D022 TiAl3 [#139], neutral hydrogen interstitial defect, 36-atom cell
functional: PBEsol
density of states within about 0.4 eV of the Fermi level: 0.398 states/eV per atom